Compound  Symmetry  Case  Method  Total magnetic moment per atom [μ_B/atom]
LiVAs2O7  P21, No. 4  -  PBE+U  0.18
FeCo3PtNi3  P-4m2, No. 115  -  vdW-DF-C09  1.22
ZrVS4  P-3m1, No. 164  +1% biaxial strain in the (0001) plane, other dimensions held  PBE+D3(BJ)  0.17
NdCoNi2B4  Pm, No. 6  -  GGA-PBE  0.41